## cubic LiNi$_{2}$Si in Fm$\bar{3}$m
r²SCAN results
density: 6.13 g/cm³
cohesive energy: 4.37 eV/atom
states at Fermi level: 0.541 per eV per atom

## CsScReIr4Ge2 in P4/mmm, (112) surface
r²SCAN results
work function: 3.59 eV

## Al2WO6 in P42/mnm, (110) surface
r²SCAN+U results
ionization potential: 7.76 eV

## ZnBeTe2 in R3m, (11-20) surface, slab: large
the study of adsorption in HSE06+D4 (starting from r²SCAN's structures) results
adsorption energy of CO by HSE06+D4: -0.89 eV

## cubic GaTaF$_{6}$ in Ia$\bar{3}$
r²SCAN results
formation energy: -3.06 eV/atom

## orthorhombic Ti$_{2}$SiB$_{2}$ in Cmmm
r²SCAN results
magnetic moment: 0.00 μB/atom

## brannerite CeTi$_{2}$O$_{6}$
r²SCAN results
bulk modulus: 156 GPa

## trigonal Bi$_{3}$Al$_{3}$W$_{2}$Se$_{13}$(0001) surface in P312
r²SCAN+rVV10 results
surface energy: 0.13 J/m2

## orthorhombic Sc$_{3}$Ge$_{2}$Te in Pmmn
r²SCAN+rVV10 results
bulk modulus: 75 GPa

## orthorhombic NaGdTiO$_{4}$ in Pbcm
r²SCAN results
density: 5.49 g/cm³
energy above competing phases: 13 meV/atom
cohesive energy: 6.24 eV/atom

## orthorhombic Nb$_{6}$HgBi in Cmcm
r²SCAN results
magnetic moment: 0.00 μB/atom

## monoclinic CsIn$_{2}$Sb$_{3}$ in Pm
r²SCAN+rVV10 results
remark: with most of the surface rearranged
mean surface energy of the equilibrium shape: 0.38 J/m²
share of the equilibrium shape on its main form of face: 32 %
flatness of the equilibrium shape: 1.33
elongation of the equilibrium shape: 1.06
sphericity of the equilibrium shape: 0.91
formation energy of a 5 nm particle: -0.193 eV per atom